TiWB (#63), (010) face
functional: PET-MAD, on structures that it relaxed and DFT didn't
remark: on the Ti side of (010), C next to B and Ti, O to Ti
MLIP activation barrier E_a for dissociation of adsorbed CO at MLIP-optimized geometries: 0.49 eV
E_TS for CO dissociation (relaxed and evaluated with an ML potential): -3.45 eV

Zr₂TaRu₅B₂ (#127), (100) face
functional: PET-MAD, on structures that it relaxed and DFT didn't
remark: on the Zr side of (100), next to Ru and Zr
MLIP activation barrier E_a for dissociation of adsorbed CO at MLIP-optimized geometries: 0.79 eV
E_TS for CO dissociation (relaxed and evaluated with an ML potential): -1.97 eV
machine-learned force field (MLFF) energy of side-by-side CO dissociation products at MLFF-optimized geometries: -4.35 eV

Tm₂Mo₂C₃ (#12), (311̄) face
functional: PET-MAD, on structures that it relaxed and DFT didn't
remark: on (31−1), C next to C, Mo and Tm, O to Mo and Tm
MLIP activation barrier E_a for dissociation of adsorbed CO at MLIP-optimized geometries: 0.89 eV
E_TS for CO dissociation (relaxed and evaluated with an ML potential): -1.69 eV
machine-learned force field (MLFF) energy of side-by-side CO dissociation products at MLFF-optimized geometries: -2.83 eV

Ta₄AlC₃ (#194), (0001) face
functional: PET-MAD, on structures that it relaxed and DFT didn't
remark: on the Ta side of (0001), next to Ta
MLIP activation barrier E_a for dissociation of adsorbed CO at MLIP-optimized geometries: 1.32 eV
E_TS for CO dissociation (relaxed and evaluated with an ML potential): -1.26 eV
machine-learned force field (MLFF) energy of side-by-side CO dissociation products at MLFF-optimized geometries: -2.97 eV

Ti₃Ta₂C₄ (#12), (312̄) face
functional: PET-MAD, on structures that it relaxed and DFT didn't
remark: on (31−2), next to Ta and Ti
MLIP activation barrier E_a for dissociation of adsorbed CO at MLIP-optimized geometries: 0.98 eV
E_TS for CO dissociation (relaxed and evaluated with an ML potential): -2.03 eV
machine-learned force field (MLFF) energy of side-by-side CO dissociation products at MLFF-optimized geometries: -2.04 eV